Simulation summary

Task: estimate the r²SCAN result for the defect pair of tungsten and off-center fluorine, each replacing one molybdenum atom, in Mo [Im3̄m, no. 229] (separated by 2.35 Å, their lattice sites by 2.73 Å, 1 host atom adjacent to both, 4 Mo around F, 108-site supercell).
Answer: closest F-Mo contact 2.19 Å and displacement of F from the ideal lattice site 1.03 Å